1. atomic H adsorbed on bare wurtzite ZnO(10-10), θ = 0.75 nm⁻²: r2SCAN+rVV10 (remark: a self-trapped state could be lower; the gap nearly closes, so it's sensitive to the cell and method) shortest adsorbate–surface H–O distance 0.96 angstrom